{"compound": "isolated neutral Co–Cs atom pair", "system": "lowest-lying state found, classical elastic scattering, repulsive part of the interaction, vs. relative kinetic energy", "method": "scalar-relativistic CCSD(T)", "remark": "not checked against measurements; less sure, as one determinant describes the pair poorly", "σMT(E = 100 eV) [Å²]": 4.26, "σMT(E = 300 eV) [Å²]": 2.76, "σMT(E = 1000 eV) [Å²]": 1.55, "σMT(E = 3000 eV) [Å²]": 0.816}
{"compound": "an isolated pair of neutral N and Au atoms", "system": "lowest electronic state found, classical scattering by the repulsive part of the potential, by centre-of-mass energy", "method": "scalar-relativistic CCSD(T)", "remark": "not checked against measurements", "σMT(E = 100 eV) [Å²]": 2.84, "σMT(E = 300 eV) [Å²]": 1.74, "σMT(E = 1000 eV) [Å²]": 0.911, "σMT(E = 3000 eV) [Å²]": 0.434}
{"compound": "isolated neutral Li–Pd atom pair", "system": "lowest-lying state found, classical elastic scattering, repulsive part of the interaction, vs. relative kinetic energy", "method": "scalar-relativistic Hartree-Fock", "remark": "not checked against measurements", "σMT(E = 100 eV) [Å²]": 1.93, "σMT(E = 300 eV) [Å²]": 1.02, "σMT(E = 1000 eV) [Å²]": 0.449, "σMT(E = 3000 eV) [Å²]": 0.179}
{"compound": "isolated neutral Ga–Sb atom pair", "system": "lowest-lying state found, classical elastic scattering, repulsive part of the interaction, vs. relative kinetic energy", "method": "scalar-relativistic MP2", "remark": "not checked against measurements", "σMT(E = 100 eV) [Å²]": 4.45, "σMT(E = 300 eV) [Å²]": 2.88}
{"compound": "an isolated pair of neutral Tc and Sb atoms", "system": "lowest electronic state found, classical scattering by the repulsive part of the potential, by centre-of-mass energy", "method": "scalar-relativistic PBE0", "remark": "not checked against measurements", "σMT(E = 100 eV) [Å²]": 5.40, "σMT(E = 300 eV) [Å²]": 3.43, "σMT(E = 1000 eV) [Å²]": 1.90, "σMT(E = 3000 eV) [Å²]": 1.04}
{"compound": "isolated neutral Mg–Mg atom pair", "system": "lowest-lying state found, classical elastic scattering, repulsive part of the interaction, vs. relative kinetic energy", "method": "scalar-relativistic PBE0", "remark": "not checked against measurements", "σMT(E = 100 eV) [Å²]": 2.39, "σMT(E = 300 eV) [Å²]": 1.33, "σMT(E = 1000 eV) [Å²]": 0.533, "σMT(E = 3000 eV) [Å²]": 0.212}
{"compound": "isolated neutral Si–Zn atom pair", "system": "lowest-lying state found, classical elastic scattering, repulsive part of the interaction, vs. relative kinetic energy", "method": "scalar-relativistic CCSD(T)", "remark": "not checked against measurements", "σMT(E = 100 eV) [Å²]": 2.99, "σMT(E = 300 eV) [Å²]": 1.78, "σMT(E = 1000 eV) [Å²]": 0.900, "σMT(E = 3000 eV) [Å²]": 0.417}
{"compound": "isolated neutral Se–Ba atom pair", "system": "lowest-lying state found, classical elastic scattering, repulsive part of the interaction, vs. relative kinetic energy", "method": "scalar-relativistic LDA", "remark": "not checked against measurements", "σMT(E = 100 eV) [Å²]": 5.38, "σMT(E = 300 eV) [Å²]": 3.30, "σMT(E = 1000 eV) [Å²]": 1.79, "σMT(E = 3000 eV) [Å²]": 0.938}
{"compound": "isolated neutral O–La atom pair", "system": "lowest-lying state found, classical elastic scattering, repulsive part of the interaction, vs. relative kinetic energy", "method": "scalar-relativistic Hartree-Fock", "remark": "not checked against measurements; the basis may hold a barely bound electron too tightly", "σMT(E = 3000 eV) [Å²]": 0.432}
{"compound": "isolated neutral Ar–Tl atom pair", "system": "lowest-lying state found, classical elastic scattering, repulsive part of the interaction, vs. relative kinetic energy", "method": "scalar-relativistic Hartree-Fock", "remark": "not checked against measurements", "σMT(E = 100 eV) [Å²]": 4.85, "σMT(E = 300 eV) [Å²]": 2.89, "σMT(E = 1000 eV) [Å²]": 1.55, "σMT(E = 3000 eV) [Å²]": 0.794}
{"compound": "isolated neutral K–Hg atom pair", "system": "lowest-lying state found, classical elastic scattering, repulsive part of the interaction, vs. relative kinetic energy", "method": "scalar-relativistic LDA", "remark": "not checked against measurements", "σMT(E = 100 eV) [Å²]": 4.60, "σMT(E = 300 eV) [Å²]": 2.82, "σMT(E = 1000 eV) [Å²]": 1.54, "σMT(E = 3000 eV) [Å²]": 0.801}
{"compound": "isolated neutral Co–Pd atom pair", "system": "lowest-lying state found, classical elastic scattering, repulsive part of the interaction, vs. relative kinetic energy", "method": "scalar-relativistic MP2", "remark": "not checked against measurements; less sure, as one determinant describes the pair poorly", "σMT(E = 100 eV) [Å²]": 3.84, "σMT(E = 300 eV) [Å²]": 2.46, "σMT(E = 1000 eV) [Å²]": 1.39, "σMT(E = 3000 eV) [Å²]": 0.758}
{"compound": "isolated neutral C–Kr atom pair", "system": "lowest-lying state found, classical elastic scattering, repulsive part of the interaction, vs. relative kinetic energy", "method": "scalar-relativistic r²SCAN", "remark": "not checked against measurements", "σMT(E = 100 eV) [Å²]": 2.58, "σMT(E = 300 eV) [Å²]": 1.43, "σMT(E = 1000 eV) [Å²]": 0.632, "σMT(E = 3000 eV) [Å²]": 0.267}